{"formula": "CaCdZn2O4", "sg": "Amm2", "xc": "PET-OMat-S (machine-learned potential)", "VRH shear modulus G [GPa]": 20.77, "VRH-averaged elastic modulus E [GPa]": 58.03, "VRH Poisson's ratio": 0.397, "polycrystalline longitudinal sound velocity [km s⁻¹]": 5.102, "vt (polycrystal) [km s⁻¹]": 2.110, "ΘD (elastic) [K]": 285.4}